Calculations on Ru4Ni2Al3Ga3 (space group I4/mmm) with r2SCAN yield a volume per atom of 12.9 Å3/atom. Calculations on HgPb3S2Se2 (space group Pmm2) with vdW-DF2 yield an electronic density of states near the Fermi level (within about 0.2 eV) of 0.123 states/eV per atom. Calculations on Na<sub>2</sub>NiBr<sub>5</sub> (space group I4mm) with PBEsol+SOC yield a net magnetization of 0.12 μB per atom. With PBEsol, we obtain for ordered Mg<sub>0.5</sub>Hg<sub>0.5</sub>Se (space group I-42d) ([001] axis strained by +2%, remaining dimensions unchanged) a lowest Γ-point phonon frequency excluding acoustic modes (imaginary reported as negative) of 29.89 1/cm. With r2SCAN, we obtain for CoTe<sub>5</sub> (space group P2/m) (P = 2 GPa) a lowest Γ-point phonon frequency excluding acoustic modes (imaginary reported as negative) of -40.65 1/cm. With HSE06, we obtain for LiOsF<sub>6</sub> (space group P312) a mass density of 5.146 g/cm^3, an average distance from each atom to its closest neighbor of 1.907 Å, a lattice parameter a of 4.971 Å, a lattice parameter c of 4.692 Å and a ⟨d⟩ from the Os site to its 6 NNs of 1.880 Å. Calculations on magnesium indium sulfide (space group I-42m) with PBEsol (remark: doubtful) yield a directionally averaged hole effective mass (harmonic mean) of 0.490 m₀. Calculations on Li<sub>5</sub>PS (space group P4/mmm) with PBEsol yield a CBM effective mass of 0.51 m₀. With PBEsol, we obtain for ZnAl<sub>6</sub>SnN<sub>8</sub> (space group P-42m) (remark: doubtful) a directionally averaged hole effective mass (harmonic mean) of 1.089 m₀. Calculations on ordered BiSeI<sub>0.25</sub>Br<sub>0.5</sub>Cl<sub>0.25</sub> (space group Cm) with SevenNet-l3i5+D3(BJ) (machine-learned potential) yield a formation energy of -0.65 eV/atom. With PBEsol, we obtain for ScAuGe (space group P6<sub>3</sub>mc) (-0.5% uniaxial deformation along [11-20]) (remark: doubtful) an electron-phonon coupling constant λ of 0.297 and a mean free path of electrons at 300 K of 53.00 nm. Calculations on delta-Al<sub>3</sub>Ni<sub>2</sub> with PET-OMat-S (machine-learned potential) yield a lowest Γ-point phonon frequency excluding acoustic modes (imaginary reported as negative) of 193.1 1/cm. With PET-MAD-S 1.6 (machine-learned potential), we obtain for W2Al (space group I4/mcm) a bulk modulus B of 225 GPa. With LDA, we obtain for Mo<sub>4</sub>IrPt<sub>3</sub> (space group Amm2) (remark: doubtful: it includes the strain energy of another functional's geometry) a formation energy of -0.36 eV/atom. Calculations on Cu<sub>2</sub>As (space group P4/nmm) with LDA yield a formation energy of 0.01 eV/atom. Calculations on IrCuAl2 (space group P4/mmm) with LDA yield a polycrystalline shear wave velocity of 2.908 km/s and a θ<sub>D</sub>^el of 413.4 K. Calculations on BaAg2Ge3 (space group P6/mmm) with LDA (remark: doubtful) yield an electronic density of states near the Fermi level (within about 0.2 eV) of 0.424 states/eV per atom. With r²SCANh, we obtain for ordered SnS<sub>0.375</sub>Se<sub>0.125</sub>Te<sub>0.5</sub> (space group R-3m) (in the Pb<sub>8</sub>S<sub>3</sub>SeTe<sub>4</sub> lattice) a calculated bandgap of 0.41 eV. Calculations on chalcopyrite-type zinc tin antimonide ([110] axis strained by -3%, remaining dimensions unchanged) with PET-MAD-S 1.6+D3(BJ) (machine-learned potential) (remark: without LO-TO splitting) yield a highest-frequency Γ mode without LO–TO splitting of 224 1/cm. With r2SCAN, we obtain for GaAlNP (space group R3m) (+0.5% biaxial strain parallel to (0001)) a calculated bandgap of 0.00 eV. With PBEsol+D3, we obtain for LiCa<sub>2</sub>SbO (space group P4/mmm) a bulk modulus B of 64 GPa. With HSE06, we obtain for LaPdInGa<sub>2</sub> (space group F222) a volume per atom of 21.1 Å3/atom. With PBEsol+DMFT, we obtain for LaCo<sub>2</sub>PbSi (space group I4mm) a max. long-lived d moment (PM state) of 0.246 μB, a highest instantaneous on-site magnetic moment of the d electrons of 1.424 μB and a quasiparticle mass enhancement of 1.345. With PET-MAD-S 1.6 (machine-learned potential), we obtain for SrPb<sub>2</sub>SiCl<sub>2</sub> (space group C2/m) a volume per atom of 32.2 Å3/atom. Calculations on Sr<sub>2</sub>N<sub>2</sub>F (space group C2/c) with PBEsol yield an electronic density of states near the Fermi level (within about 0.2 eV) of 0.323 states/eV per atom, an isotropic shear modulus μ (Hill approximation) of 27.78 GPa, a Hill-averaged Young's modulus of 71.56 GPa, a polycrystalline Poisson's ratio ν (Hill average) of 0.288, a speed of sound (longitudinal, polycrystalline) of 4.692 km/s and a polycrystalline shear wave velocity of 2.561 km/s. Calculations on Ca3PIBr2 (space group P4/mmm) with r²SCAN+D3(BJ)+SOC yield a directionally averaged hole effective mass (harmonic mean) of 0.408 m₀. Calculations on CaLaPtCu (space group P3m1) with r2SCAN yield a basal-plane ρ<sub>e</sub>-ph at 300 K of 58.33 uOhm cm, a phonon-induced electrical resistivity in the c direction at 300 K of 25.09 uOhm cm, an electron-phonon coupling constant λ of 0.350 and a mean free path of electrons at 300 K of 5.712 nm. With PBEsol, we obtain for HfRhIrSn (space group F-43m) (remark: doubtful: the cell is unstable against strain in DFT) a C<sub>11</sub> of 155.2 GPa, a C<sub>12</sub> of 237.0 GPa and a C<sub>44</sub> of 77.13 GPa. With AM05, we obtain for LaLuSbBi (space group Cm) an electronic density of states near the Fermi level (within about 0.4 eV) of 0.191 states/eV per atom. Calculations on Ni<sub>2</sub>Al (space group I4/mmm) (in the Pt<sub>2</sub>Al lattice) with PBEsol yield a basal-plane resistivity scaling figure of merit (ρ<sub>0λ</sub>) of 9.514 10⁻¹⁶ Ω m² and a product of resistivity and electron mean free path along the c direction of 9.336 10⁻¹⁶ Ω m². With PET-OMat-S (machine-learned potential), we obtain for YTlPbI<sub>6</sub> (space group P312) a C<sub>44</sub> of 4.23 GPa, a polycrystalline Poisson's ratio ν (Hill average) of 0.327, a speed of sound (longitudinal, polycrystalline) of 1.813 km/s, a polycrystalline shear wave velocity of 0.919 km/s and a θ<sub>D</sub>^el of 84.07 K. With M06-SX, we obtain for ordered K<sub>0.5</sub>Rb<sub>0.5</sub>AlO<sub>2</sub> (space group I-4) a calculated bandgap of 6.07 eV.